{"formula": "BiSbV2O8", "sg": "P2", "xc": "HISS+SOC", "computed direct band gap [eV]": 3.869}
{"formula": "InCuGeS4", "sg": "I-4", "xc": "HSE06 hybrid DFT", "computed direct band gap [eV]": 2.450}
{"formula": "Al2AsSb", "sg": "P3m1", "case": "(0001) biaxial strain, ε∥ = +1%, ε⊥ = 0", "xc": "HSE06 hybrid DFT", "computed direct band gap [eV]": 0.883}
{"formula": "AlIrOsZr", "sg": "F-43m", "xc": "MGGAC", "computed direct band gap [eV]": 0.860}